First-principles data

compound, space group, system, theory, remark, formation energy from the elements [eV atom⁻¹]
In2HfSiO7, Cm, -, MACE-MPA-0 (machine-learned potential), -, -2.54
Sn2Ge4Te5S, Pm, -, vdW-DF-cx, doubtful: it includes the strain energy of another functional's geometry, -0.17
TiNiSb, F-43m, -, r²SCAN, -, -0.56
CuNi2GeO6, R3, -, AM05, doubtful: it includes the strain energy of another functional's geometry, -0.96
Ba2Ag2Cu2SeS3, Cm, -, r²SCAN+SOC, -, -1.06
In5AlAs2P2Sb2, Pm, -, GGA-PBEsol, -, -0.15
Sr3Au2Sn2Pb2, Cm, -, MACE-MPA-0 (machine-learned potential), -, -0.57
Y3Cu4Si4, Immm, -, MS-B86bl, doubtful: it includes the strain energy of another functional's geometry, -0.63
V3WB8, P6/mmm, -, GGA-PBEsol, -, -0.64
WSi3O8, C222, -, GGA-PBEsol, -, -2.28
tetragonal ruthenium sesquisilicide, -, -, r²SCAN, -, -0.59
BaAuO2, C2/m, -, GGA-PBEsol, -, -1.52
La3Pt4Cd4, Immm, -, GGA-PBEsol, -, -0.73
MgZn3Se2Te2, Cm, -, GGA-PBEsol, -, -0.59
Ti3Cu2Ga, P4/mmm, -, GGA-PBEsol, -, -0.23
ordered Sc0.4In0.6N, R3m, -, r²SCAN+D3(BJ)-ATM+SOC, doubtful: it includes the strain energy of another functional's geometry, -0.83
Ca2LaIr, Pnma, -, GGA-PBEsol, -, -0.34
BaYCuSe3, P21/m, -, PET-OMAD-S (machine-learned potential), -, -1.58
CoPt2Ni3, P-3m1, -, r²SCAN, -, -0.01
Fe5W3B8, C2, -, OFR2, doubtful: it includes the strain energy of another functional's geometry, -0.28
Hf2TaIr, P4/mmm, -, GGA-PBEsol, -, -0.44
ZrRh2, Pnma, -, r²SCAN-L, doubtful: it includes the strain energy of another functional's geometry, -0.72
BaMoF6, R-3m, -, BEEF-vdW, doubtful: it includes the strain energy of another functional's geometry, -3.15
HfZrTi2S8, C2/m, "sheet, 1 layer", r²SCAN, doubtful: it includes the strain energy of another functional's geometry, -1.62
Ti6W3CoNi2, Cmmm, -, GGA-PBEsol, -, -0.21
AcOH, R-3m, -, LDA, doubtful: it includes the strain energy of another functional's geometry, -2.41
Bi2Si3O9, P63/m, -, MS0, doubtful: it includes the strain energy of another functional's geometry, -2.34
NbW3Mo6, P21/m, -, SevenNet-l3i5 (machine-learned potential), -, -0.06
Pt6Ni5Si, Cmmm, -, r²SCAN+rVV10, -, -0.24
Fe3Co2Ni, P4mm, -, HSE06, doubtful: it includes the strain energy of another functional's geometry, -0.01
Si3CSn2, Cm, -, HSE06, doubtful: it includes the strain energy of another functional's geometry, 0.30
Ag2Cu4AsPS8, Pm, -, PET-OMat-S (machine-learned potential), -, -0.21